DFT results

formula  case  method  remark  mean bond length ⟨r⟩ of the stretching bonds [Å]  Cartesian spring constant between the bonded atoms along the internuclear axis [eV/Å²]
amorphous SiO₂ with a surface OH density of 4.1 nm⁻²  band of the symmetric C-H stretch of CH2 bonded to C and Si (one mode per cell) at the reacting site after the step O-H* + O-Si(nPr)Cl2* → (O)2Si(nPr)Cl* + HCl (earlier: Si(nPr)Cl3 binds at O-H and loses Cl as HCl), 1.5 nm² cell  r2SCAN+rVV10  one small patch, and a learned potential made the glass; the product may have lower forms  1.098  28.9